Simulation summary

SmTbO2Br2 in P4mm | r2SCAN+rVV10 (remark: 4f levels left out) | calculated smallest direct band-gap energy Eg,dir: 4.81 eV
ruthenium monosilicide in Immm | DFT (r2SCAN) | Re(ε) at 633 nm: 16 | dielectric loss factor ε″ at 633 nm wavelength: 11
SrMgAu2Si2 in P-3m1 | DFT (r2SCAN) | absolute value of the nuclear quadrupole coupling constant of magnesium: 2.25 MHz | highest zero-field quadrupole resonance frequency of the Mg nuclei: 0.676 MHz | zz component of the Si electric-field-gradient tensor in its principal axis system: 3.59 ×10²¹ V/m² | quadrupole asymmetry parameter for silicon: 0.00
Nb3ZnC (niobium zinc carbide) in Cmcm | DFT (r2SCAN) | reflectance (λ = 450 nm): 51 % | reflectance (λ = 550 nm): 52 % | reflectance (λ = 633 nm): 53 % | reflectance (λ = 650 nm): 54 %
MnGaSn2S5 (manganese gallium tin sulfide) in Cmc2_1 | r2SCAN+rVV10 | number of 3d electrons per manganese atom in filled states: 5.3 | centroid of the occupied Mn 3d PDOS (EF = 0): -3.53 eV | number of 4s electrons per gallium atom in filled states: 1.0 | centroid of the occupied Ga 4s PDOS (EF = 0): -8.75 eV | number of 4p electrons per gallium atom in filled states: 1.7 | number of 5s electrons per tin atom in filled states: 1.8
LiSrInF6 (lithium strontium indium fluoride) in P312 | DFT (r2SCAN) | energy above the convex hull: 34 meV/atom | E_coh per atom: 4.59 eV atom⁻¹ | crystallographic density Dx: 4.11 g/cm^3
Ba2CoN2 (barium cobalt nitride) in I4/mmm | DFT (r2SCAN) | average on-site plus induced spin moment μs per Co: 3 μB
Sr2CrHfO6 (strontium chromium hafnium oxide) in I4/m | r2SCAN+U shifted to the HSE06 gap | long-wavelength limit of the optical refractive index n∞: 2.16 | ion-clamped dielectric constant: 4.66 | index of refraction n for 589 nm light: 2.26 | long-wavelength birefringence: 0.155 | birefringence value (Δn) at λ = 589 nm: 0.241 | direct absorption edge (α = 1 μm⁻¹): 2.71 eV
BaNiGa in C2/m | r2SCAN+rVV10 | CIELAB lightness L*: 75 | color coordinate a*: 2 | CIE b*: 5 | C* value in CIELAB color space: 6
Rb4V6O12(TeO6)(TeO3)2 in R-3c | DFT (r2SCAN) | effective mass of electrons in the (001) plane: 24 m0
Zr4SnGe (zirconium tin germanide) in P4/mcc | DFT (r2SCAN) | reflectance (λ = 450 nm): 48 % | reflectance (λ = 550 nm): 48 % | reflectance (λ = 633 nm): 51 % | reflectance (λ = 650 nm): 52 %
LiBaSb in P63/mmc | r2SCAN+rVV10 | band-gap shift per unit pressure: -60.6 meV/GPa | calculated V(dE_g/dV): 2.01 eV | calculated direct band gap deformation potential ∂Eg,dir/∂ln V: 1.45 eV | bulk modulus: 33.2 GPa
CsNpCl6 (cesium neptunium chloride) in R-3m | r2SCAN+rVV10 shifted to the HSE06 gap | no(589 nm): 1.89 | nc(589 nm): 1.92
Rb2Au2ZrTe4 (rubidium gold zirconium telluride) in C222 | r2SCAN+rVV10 shifted to the HSE06 gap | calculated absorption edge offset above Eg: 0.24 eV | direct absorption edge (α = 10 μm⁻¹): 2.34 eV | absorption coefficient at 589 nm from direct transitions: 2.8 per μm | ideal solar conversion efficiency of a 0.5 micron thick PV cell without phonon-assisted absorption: 19.2 %
C18H17N3S2 in P21 | r2SCAN+rVV10 | average volume per atom: 9.8 A^3/atom
In5Sn2Bi in Pbam | DFT (r2SCAN) | average volume per atom: 29.0 A^3/atom
NaAlOS in Pmc2_1 | hybrid DFT (HSE06) | calculated energy band gap: 4.72 eV
RhSn2 in Cmce | DFT (r2SCAN) | B0: 116 GPa
La10Si17 in Imm2 | DFT (r2SCAN) | Bader partial charge averaged over La sites: 1.40 e | Bader partial charge averaged over Si sites: -0.82 e
NiB4O7 in P6522 | r2SCAN+U | net magnetization: 0.00 μB per atom
Na2FeAlO4 in P2/m | r2SCAN+U | electron effective mass along b: 0.80 m0
RbK5Te3 in C2/c | r2SCAN+rVV10 | Bader partial charge averaged over Rb sites: 0.74 e | Bader partial charge averaged over K sites: 0.78 e | Bader partial charge averaged over Te sites: -1.54 e
Cs2LiCoO4 (cesium lithium cobalt oxide) in Fddd | r2SCAN+U | electron effective mass along b: 12 m0 | electron effective mass along [100]: 14 m0
C6H6FN in Pca2_1 | r2SCAN+rVV10 | minimum hydrogen–nitrogen bond distance d_min: 1.01 Å | minimum carbon–hydrogen bond distance d_min: 1.08 Å | minimum carbon–fluorine bond distance d_min: 1.36 Å | minimum carbon–nitrogen bond distance d_min: 1.38 Å